First-principles data

Formula	Symmetry	Case	Theory	Result	experiment
Ca₅LaCo₆N₆	P2₁/m, #11	-	DFT (r2SCAN)	ρ_calc 4.71 g/cm^3; energy above the convex hull of competing phases 32 meV per atom; cohesive energy 4.70 eV atom⁻¹; electronic density of states at the Fermi level N(EF) 0.34 per eV per atom	-
Ba2Ga4Ge13	Fd-3m	no spin	DFT (r2SCAN)	ρ_calc 5.28 g/cm^3; cohesive energy 3.71 eV atom⁻¹	-
tricalcium dinitride	R3̄c, #167	-	DFT (r2SCAN)	ρ_calc 2.72 g/cm^3; energy above the convex hull of competing phases 17 meV per atom; cohesive energy 4.10 eV atom⁻¹	Ca3N2 (Ia-3): density 2.6 g/cm³ (298 K)
CoPd₂ZrO₆	Pmc2₁, #26	-	r2SCAN+U	ρ_calc 6.61 g/cm^3; energy above the convex hull of competing phases 101 meV per atom; electronic density of states at the Fermi level N(EF) 0.11 per eV per atom	-
Li₈Fe₇CoAs₈	P4̄m2, #115	-	DFT (r2SCAN)	ρ_calc 4.90 g/cm^3; energy above the convex hull of competing phases 9 meV per atom; cohesive energy 3.53 eV atom⁻¹; electronic density of states at the Fermi level N(EF) 0.04 per eV per atom	-
Pt₄CuSb₃	P6₃/mmc, #194	-	r2SCAN+rVV10	ρ_calc 13.00 g/cm^3; energy above the convex hull of competing phases 41 meV per atom; cohesive energy 4.95 eV atom⁻¹; electronic density of states at the Fermi level N(EF) 0.31 per eV per atom	-
ScAgPb	P6₃/mmc, #194	-	DFT (r2SCAN)	ρ_calc 9.04 g/cm^3; cohesive energy 3.51 eV atom⁻¹; electronic density of states at the Fermi level N(EF) 0.483 per eV per atom	-
Sc₂Sn	P4/nmm, #129	-	DFT (r2SCAN)	ρ_calc 4.85 g/cm^3; energy above the convex hull of competing phases 26 meV per atom; cohesive energy 4.42 eV atom⁻¹; electronic density of states at the Fermi level N(EF) 0.62 per eV per atom	-
CuInGe₂P₄	P4̄2₁m, #113	-	r2SCAN+rVV10	ρ_calc 4.54 g/cm^3; energy above the convex hull of competing phases 37 meV per atom; cohesive energy 3.79 eV atom⁻¹	-
CaMoFe	P21/m	-	DFT (r2SCAN)	ρ_calc 5.21 g/cm^3; energy above the convex hull of competing phases 362 meV per atom; cohesive energy 3.76 eV atom⁻¹; electronic density of states at the Fermi level N(EF) 0.84 per eV per atom	-
Pa5Se4S	R-3m	no spin	DFT (r2SCAN)	ρ_calc 10.83 g/cm^3; cohesive energy 5.89 eV atom⁻¹; electronic density of states at the Fermi level N(EF) 1.742 per eV per atom	-
Ir₂WTe₆	P1̄, #2	-	r2SCAN+rVV10	ρ_calc 9.37 g/cm^3; energy above the convex hull of competing phases 27 meV per atom; cohesive energy 4.53 eV atom⁻¹	-